Simulation summary

crystal; symmetry; theory; result
Zr₄Al₃C₆; P6₃/mmc, no. 194; r2SCAN; "mean net atomic charge of Zr from Bader analysis 1.98 e; mean net atomic charge of Al from Bader analysis 2.37 e; mean net atomic charge of C from Bader analysis -2.51 e"
ordered K₀.₂₅Li₀.₇₅PaS₃; Im3̄, no. 204; r2SCAN; formation energy per atom -1.70 eV/atom